Relaxed structures from a DFT study of the reaction Si3H8* + Cl* → SiH3SiH2SiH2* + HCl* on Si-terminated tetragonal MoSi2(112) precovered with 8.1 Cl per nm²

They can include metastable forms and reference structures, such as a clean host or a free molecule. Learned potentials proposed many of the starting structures, and made any amorphous part.

A slab (Cl10Mo24Si60), relaxed in rev-vdW-DF2 with the first 48 atoms held:
94
Lattice="12.8556 0 0 -3.222 9.6417 0 0 0 27.5" pbc="T T F"
Si 3.178 3.18 6
Si 9.606 3.18 6
Si -0.039 6.394 6
Si 6.389 6.394 6
Si 3.172 9.608 6
Si 9.6 9.608 6
Si 5.609 2.397 6.673
Si 12.036 2.397 6.673
Si 2.392 5.611 6.673
Si 8.82 5.611 6.673
Si -0.825 8.825 6.673
Si 5.603 8.825 6.673
Mo 1.581 1.583 7.321
Mo 8.009 1.583 7.321
Mo 4.793 4.797 7.321
Mo 11.22 4.797 7.321
Mo 1.576 8.011 7.321
Mo 8.004 8.011 7.321
Si 3.982 0.769 7.968
Si 10.41 0.769 7.968
Si 0.765 3.983 7.968
Si 7.193 3.983 7.968
Si 3.977 7.197 7.968
Si 10.404 7.197 7.968
Si 3.196 3.199 8.641
Si 9.624 3.199 8.641
Si -0.02 6.413 8.641
Si 6.407 6.413 8.641
Si 3.191 9.627 8.641
Si 9.619 9.627 8.641
Mo 5.597 2.385 9.289
Mo 12.024 2.385 9.289
Mo 2.38 5.599 9.289
Mo 8.808 5.599 9.289
Mo -0.836 8.813 9.289
Mo 5.591 8.813 9.289
Si 1.57 1.571 9.937
Si 7.997 1.571 9.937
Si 4.781 4.785 9.937
Si 11.209 4.785 9.937
Si 1.564 7.999 9.937
Si 7.992 7.999 9.937
Si 4 0.787 10.609
Si 10.428 0.787 10.609
Si 0.784 4.001 10.609
Si 7.212 4.001 10.609
Si 3.995 7.215 10.609
Si 10.423 7.215 10.609
Mo 3.19 9.627 11.232
Mo 9.617 9.611 11.247
Mo 3.177 3.183 11.277
Mo 9.602 3.179 11.26
Mo -0.029 6.403 11.306
Mo 6.418 6.405 11.264
Si 5.56 2.449 11.865
Si 11.987 2.437 11.872
Si 2.387 5.605 11.913
Si 8.841 5.589 11.871
Si -0.875 8.803 11.901
Si 5.583 8.825 11.865
Si 1.632 8.071 12.541
Si 1.755 1.5 12.55
Si 8.186 1.516 12.556
Si 8.05 8.048 12.591
Si 4.793 4.811 12.721
Si 11.241 4.766 12.689
Mo 3.999 7.266 13.148
Mo 4.081 0.747 13.209
Mo 10.492 0.715 13.227
Mo 0.821 4.022 13.159
Mo 7.201 4.041 13.175
Mo 10.411 7.198 13.293
Si 3.152 3.428 13.847
Si 9.568 3.559 13.841
Si 6.336 6.388 13.8
Si 6.372 1.648 13.977
Si -0.05 1.665 13.992
Si 0.107 6.355 13.952
Si 2.6 5.672 14.508
Si 8.56 5.882 14.509
Si -0.486 8.66 14.454
Si 5.777 8.674 14.466
Si 2.826 9.04 14.521
Si 9.274 9.074 14.566
Cl 3.495 2.021 15.417
Cl 9.922 2.057 15.384
Cl 6.54 3.172 15.548
Cl -1.47 6.005 15.522
Cl 0.218 3.142 15.602
Cl 5.721 8.645 16.544
Cl -0.697 8.934 16.514
Cl 8.4 5.694 16.59
Cl 2.509 8.892 16.577
Cl 8.943 9.137 16.627
